Calculated properties

formula & symmetry & case & functional & remark & result \\
\hline
orthorhombic Zn$_2$GaO$_2$(BO$_3$) & Pbam & - & r²SCAN & - & shear elastic modulus 71 GPa; Young's modulus 190 GPa \\
tetragonal Ag$_{10}$Te & I4/mmm & - & r2SCAN+rVV10 & - & bulk elastic modulus 94 GPa \\
orthorhombic dititanium trioxide (Ti$_2$O$_3$) & Immm & (130)-oriented surface, on: cation & r2SCAN+U & with the H2O split & ΔE$_{ads}$(H$_2$O) at a metal/metalloid cation site -0.95 eV; adsorption energy difference (H$_2$O minus NH$_3$) at a metal or metalloid cation site 0.10 eV \\
orthorhombic HfZrC & Imma & neutral vacant C site & r²SCAN & - & total magnetic moment difference (cell with one vacancy minus perfect cell) 0.00 μB \\